According to r2SCAN, Li3MgNCl2 [R3m] has a formation energy per atom of -1.40 eV atom⁻¹.

At the r2SCAN+rVV10 level, CaTeF6 [P1] shows an orientation-averaged dn/dp of 31.58 10⁻³ per GPa, a maximum acousto-optic figure of merit M2 for longitudinal waves of 21.21 10⁻¹⁵ s³/kg and a maximum n⁷p²/(ρv) for Brillouin scattering of 274.6 10⁻⁹ m² s/kg.

At the r2SCAN level, Tl2BaSnSe4 [I-42m] shows a cell volume per atom of 31.1 A^3/atom.

At the r2SCAN with independent particles and HSE06's gap, at 589 nm level, Ca3AsCl3 [I4132] shows an optical birefringence at λ = 589 nm (provided ħω is below the direct bandgap) of 0.000.

At the a learned potential, at 300 K with vibrations, on a structure that the potential relaxed and DFT didn't level, Zr5Ir3B [P63/mcm] shows a finite-temperature volume V at room temperature (MLIP, vibrations included) of 17.51 A^3/atom.

At the isotropic Eliashberg theory in PBEsol level, RaAcAu3Pb [P3m1] shows a superconducting transition temperature from isotropic Eliashberg theory of 0.2 K.

At the r2SCAN+rVV10 level, Cu2WTe4 [P-42m] shows a crystal density of 6.88 g cm⁻³ and an E_coh per atom of 3.85 eV atom⁻¹.

At the r2SCAN with spin-orbit coupling level, Sb4Te2Se [R-3m] shows an E_inv (r2SCAN, negative for inverted bands) of -1.03 eV.